DFT results

We ran HSE06 on a Ca dopant on an Y site in yttrium aluminum garnet (YAG) (with the pure elements as reservoirs) (remark: a lower state may be missing; a hybrid suits this metal reservoir poorly; not checked against measurements) and found that its defect formation enthalpy with the Fermi energy at midgap is 2.57 eV, its thermodynamically stable charge state at E_F = E_VBM + E_g/2 is -1 e, its defect formation energy ΔH_D,q (q = +1, E_F = E_V) is 4.17 eV and its defect formation energy ΔH_D,q (q = -1, E_F = E_V) is 5.71 eV.

When a Ni dopant on a Ti site in PZT 50/50 (space group R3m) (with the pure elements as reservoirs) is calculated with HSE06 (remark: a hybrid suits this metal reservoir poorly; not checked against measurements), the defect formation enthalpy with the Fermi energy at midgap is 5.86 eV, the thermodynamically stable charge state at E_F = E_VBM + E_g/2 is -2 e, the defect formation energy ΔH_D,q (q = +2, E_F = E_V) is 8.02 eV, the defect formation energy ΔH_D,q (q = -1, E_F = E_V) is 9.29 eV, the defect formation energy ΔH_D,q (q = -2, E_F = E_V) is 9.78 eV and the defect formation energy ΔH_D,q (q = -4, E_F = E_V) is 17.48 eV.

When a Re dopant on a Zn site in MgZnO2 (space group Pmc21) (an ordered alloy, with the pure elements as reservoirs) is calculated with r2SCAN with HSE06 band edges (remark: an unsure finite-size correction; not checked against measurements), the defect formation enthalpy with the Fermi energy at midgap is 2.49 eV and the thermodynamically stable charge state at E_F = E_VBM + E_g/2 is 3 e.

When an Au dopant on a Zr site in zircon (ZrSiO4) (with the pure elements as reservoirs) is calculated with rev-vdW-DF2 with HSE06 band edges (remark: not checked against measurements), the defect formation enthalpy with the Fermi energy at midgap is 12.80 eV and the thermodynamically stable charge state at E_F = E_VBM + E_g/2 is -2 e.

When a Zr dopant on a Bi site in rhombohedral bismuth telluride (with the pure elements as reservoirs) is calculated with r2SCAN+rVV10 with HSE06 band edges (remark: not checked against measurements), the defect formation enthalpy with the Fermi energy at midgap is -1.97 eV and the thermodynamically stable charge state at E_F = E_VBM + E_g/2 is 1 e.

When Ni on Sn's site in Zn2SnO4 (space group P4122) (with the pure elements as reservoirs) is calculated with HSE06 (remark: a hybrid suits this metal reservoir poorly; not checked against measurements), the defect formation enthalpy with the Fermi energy at midgap is 3.33 eV, the thermodynamically stable charge state at E_F = E_VBM + E_g/2 is 0.00 e, the defect formation energy ΔH_D,q (q = +2, E_F = E_V) is 2.25 eV, the defect formation energy ΔH_D,q (q = 0, E_F = E_V) is 3.33 eV, the defect formation energy ΔH_D,q (q = -1, E_F = E_V) is 5.03 eV and the defect formation energy ΔH_D,q (q = -2, E_F = E_V) is 7.39 eV.

We ran r2SCAN+rVV10 with HSE06 band edges on a B dopant on a Te site in α-antimony(III) telluride (on the 6c site with 3 Sb neighbours at a mean 3.00 Å, with the pure elements as reservoirs) (remark: an unsure finite-size correction; not checked against measurements) and found that its defect formation enthalpy with the Fermi energy at midgap is 2.66 eV and its thermodynamically stable charge state at E_F = E_VBM + E_g/2 is -1 e.

When a Fe interstitial defect in cubic zinc telluride (with the pure elements as reservoirs) is calculated with HSE06 (remark: a lower state may be missing; a hybrid suits this metal reservoir poorly; not checked against measurements), the defect formation enthalpy with the Fermi energy at midgap is 1.77 eV, the thermodynamically stable charge state at E_F = E_VBM + E_g/2 is 1 e, the defect formation energy ΔH_D,q (q = +2, E_F = E_V) is 0.33 eV and the defect formation energy ΔH_D,q (q = +1, E_F = E_V) is 0.61 eV.

We ran rev-vdW-DF2 with HSE06 band edges on a Cr dopant on an As site in α-arsenic selenide (on the 4e site with 3 Se neighbours at a mean 2.42 Å, with the pure elements as reservoirs) (remark: not checked against measurements) and found that its defect formation enthalpy with the Fermi energy at midgap is 0.10 eV and its thermodynamically stable charge state at E_F = E_VBM + E_g/2 is 0.00 e.

We ran HSE06 on an Er dopant on an Al site in zinc-blende aluminum antimonide (with the pure elements as reservoirs) (remark: the guest's 4f shell is frozen; not checked against measurements) and found that its defect formation enthalpy with the Fermi energy at midgap is -0.07 eV, its thermodynamically stable charge state at E_F = E_VBM + E_g/2 is 0.00 e and its defect formation energy ΔH_D,q (q = 0, E_F = E_V) is -0.07 eV.

When a P interstitial defect in rhombohedral LAO (with the pure elements as reservoirs) is calculated with r2SCAN with HSE06 band edges (remark: a lower state may be missing; not checked against measurements), the defect formation enthalpy with the Fermi energy at midgap is 6.68 eV and the thermodynamically stable charge state at E_F = E_VBM + E_g/2 is 3 e.

We ran rev-vdW-DF2 with HSE06 band edges on a Br dopant on an As site in Al2SbAs (space group P-4m2) (an ordered alloy, with the pure elements as reservoirs) (remark: not checked against measurements) and found that its defect formation enthalpy with the Fermi energy at midgap is 1.17 eV and its thermodynamically stable charge state at E_F = E_VBM + E_g/2 is 2 e.

When an Y dopant on a Mg site in MgZn3Se4 (space group P-43m) (an ordered alloy, with the pure elements as reservoirs) is calculated with HSE06 (remark: a hybrid suits this metal reservoir poorly; not checked against measurements), the defect formation enthalpy with the Fermi energy at midgap is -0.93 eV, the thermodynamically stable charge state at E_F = E_VBM + E_g/2 is 1 e and the defect formation energy ΔH_D,q (q = +1, E_F = E_V) is -2.25 eV.

We ran HSE06 on a H dopant on a S site in zinc-blende ZnS (with the pure elements as reservoirs) (remark: not checked against measurements) and found that its defect formation enthalpy with the Fermi energy at midgap is 3.16 eV, its thermodynamically stable charge state at E_F = E_VBM + E_g/2 is 1 e, its defect formation energy ΔH_D,q (q = +1, E_F = E_V) is 1.47 eV and its defect formation energy ΔH_D,q (q = -1, E_F = E_V) is 6.58 eV.

We ran r2SCAN+rVV10 with HSE06 band edges on an Y dopant on a Mg site in MgZnSe2 (space group P-4m2) (an ordered alloy, with the pure elements as reservoirs) (remark: not checked against measurements) and found that its defect formation enthalpy with the Fermi energy at midgap is -0.92 eV and its thermodynamically stable charge state at E_F = E_VBM + E_g/2 is 1 e.

When a Zr dopant on a Ti site in rhombohedral BTO (with the pure elements as reservoirs) is calculated with r2SCAN with HSE06 band edges (remark: not checked against measurements), the defect formation enthalpy with the Fermi energy at midgap is -0.83 eV and the thermodynamically stable charge state at E_F = E_VBM + E_g/2 is 0.00 e.

We ran r2SCAN+rVV10 with HSE06 band edges on a Zr dopant on a Ga site in GaAlSb2 (space group P-4m2) (an ordered alloy, with the pure elements as reservoirs) (remark: not checked against measurements) and found that its defect formation enthalpy with the Fermi energy at midgap is 1.03 eV and its thermodynamically stable charge state at E_F = E_VBM + E_g/2 is 1 e.

We ran rev-vdW-DF2 with HSE06 band edges on an As dopant on a Te site in Bi3SbTe6 (space group R-3m) (an ordered alloy, on the 6c site with 3 Bi neighbours at a mean 3.07 Å, with the pure elements as reservoirs) (remark: not checked against measurements) and found that its defect formation enthalpy with the Fermi energy at midgap is 0.59 eV and its thermodynamically stable charge state at E_F = E_VBM + E_g/2 is -1 e.

When interstitial C in orthorhombic Sb2Se3 (space group Pnma) (with the pure elements as reservoirs) is calculated with HSE06 (remark: a lower state may be missing; not checked against measurements), the defect formation enthalpy with the Fermi energy at midgap is 3.35 eV, the thermodynamically stable charge state at E_F = E_VBM + E_g/2 is -2 e, the defect formation energy ΔH_D,q (q = +4, E_F = E_V) is 1.32 eV, the defect formation energy ΔH_D,q (q = +2, E_F = E_V) is 1.99 eV and the defect formation energy ΔH_D,q (q = -2, E_F = E_V) is 4.80 eV.

We ran r2SCAN+rVV10 with HSE06 band edges on a Ga dopant on a Bi site in BiSbTe3 (space group P2/m) (an ordered alloy, with the pure elements as reservoirs) (remark: an unsure finite-size correction; not checked against measurements) and found that its defect formation enthalpy with the Fermi energy at midgap is 0.34 eV and its thermodynamically stable charge state at E_F = E_VBM + E_g/2 is 0.00 e.

We ran rev-vdW-DF2 with HSE06 band edges on a Bi dopant on a Nb site in ferroelectric lithium niobate (with the pure elements as reservoirs) (remark: not checked against measurements) and found that its defect formation enthalpy with the Fermi energy at midgap is 7.31 eV and its thermodynamically stable charge state at E_F = E_VBM + E_g/2 is 0.00 e.

We ran rev-vdW-DF2 with HSE06 band edges on Be on Al's site in In3AlAs4 (space group P-43m) (an ordered alloy, with the pure elements as reservoirs) (remark: not checked against measurements) and found that its defect formation enthalpy with the Fermi energy at midgap is 0.90 eV and its thermodynamically stable charge state at E_F = E_VBM + E_g/2 is -1 e.

We ran rev-vdW-DF2 with HSE06 band edges on interstitial Au in zinc-blende BP (space group F-43m) (with the pure elements as reservoirs) (remark: a lower state may be missing; not checked against measurements) and found that its defect formation enthalpy with the Fermi energy at midgap is 8.70 eV and its thermodynamically stable charge state at E_F = E_VBM + E_g/2 is 1 e.

When an Ag interstitial defect in zinc-blende gallium phosphide (space group F-43m) (with the pure elements as reservoirs) is calculated with HSE06 (remark: a lower state may be missing; not checked against measurements), the defect formation enthalpy with the Fermi energy at midgap is 2.70 eV, the thermodynamically stable charge state at E_F = E_VBM + E_g/2 is 1 e and the defect formation energy ΔH_D,q (q = +1, E_F = E_V) is 1.57 eV.

When O on Se's site in rock-salt PbSe (space group Fm-3m) (with the pure elements as reservoirs) is calculated with r2SCAN+rVV10 with HSE06 band edges (remark: not checked against measurements), the defect formation enthalpy with the Fermi energy at midgap is -0.23 eV and the thermodynamically stable charge state at E_F = E_VBM + E_g/2 is 0.00 e.

When Zn on Hf's site in HfZrO4 (space group P-1) (an ordered alloy, with the pure elements as reservoirs) is calculated with rev-vdW-DF2 with HSE06 band edges (remark: not checked against measurements), the defect formation enthalpy with the Fermi energy at midgap is 7.37 eV and the thermodynamically stable charge state at E_F = E_VBM + E_g/2 is -2 e.

We ran rev-vdW-DF2 with HSE06 band edges on a Pd interstitial defect in hafnium silicate (space group I41/amd) (with the pure elements as reservoirs) (remark: a lower state may be missing; not checked against measurements) and found that its defect formation enthalpy with the Fermi energy at midgap is 5.35 eV and its thermodynamically stable charge state at E_F = E_VBM + E_g/2 is 0.00 e.

When Si on Se's site in Ge4Se3S (space group P-1) (an ordered alloy, on the 2i site with 3 Ge neighbours at a mean 2.57 Å, with the pure elements as reservoirs) is calculated with rev-vdW-DF2 with HSE06 band edges (remark: not checked against measurements), the defect formation enthalpy with the Fermi energy at midgap is 2.25 eV and the thermodynamically stable charge state at E_F = E_VBM + E_g/2 is -2 e.

We ran HSE06 on interstitial Si in luzonite Ga3AlAs4 (space group P-43m) (an ordered alloy, with the pure elements as reservoirs) (remark: a lower state may be missing; not checked against measurements) and found that its defect formation enthalpy with the Fermi energy at midgap is 4.02 eV, its thermodynamically stable charge state at E_F = E_VBM + E_g/2 is 2 e, its defect formation energy ΔH_D,q (q = +2, E_F = E_V) is 2.35 eV, its defect formation energy ΔH_D,q (q = 0, E_F = E_V) is 4.19 eV and its defect formation energy ΔH_D,q (q = -2, E_F = E_V) is 7.43 eV.

We ran r2SCAN with HSE06 band edges on a Ni interstitial defect in Al7BN8 (space group Cm) (an ordered alloy, with the pure elements as reservoirs) (remark: a lower state may be missing; not checked against measurements) and found that its defect formation enthalpy with the Fermi energy at midgap is 2.26 eV and its thermodynamically stable charge state at E_F = E_VBM + E_g/2 is 0.00 e.

We ran r2SCAN with HSE06 band edges on a Pb dopant on an In site in wurtzite indium nitride (space group P63mc) (with the pure elements as reservoirs) (remark: an unsure finite-size correction; not checked against measurements) and found that its defect formation enthalpy with the Fermi energy at midgap is 0.69 eV and its thermodynamically stable charge state at E_F = E_VBM + E_g/2 is 1 e.

We ran r2SCAN with HSE06 band edges on a Se dopant on a P site in Ga3AlP4 (space group P-43m) (an ordered alloy, with the pure elements as reservoirs) (remark: not checked against measurements) and found that its defect formation enthalpy with the Fermi energy at midgap is 0.00 eV and its thermodynamically stable charge state at E_F = E_VBM + E_g/2 is 1 e.